Computed values

We ran r2SCAN meta-GGA on a barium dopant on a zirconium site in HfZrO4 (hafnium zirconium oxide) (P2_1, monoclinic) (alloy with an ordered atomic arrangement) (remark: this charge state isn't settled) and found that its distance from the Ba atom to its nearest neighbour, O (charge +1) is 2.45 Å and its displacement of the Ba atom from the lattice site (charge +1) is 0.43 Å.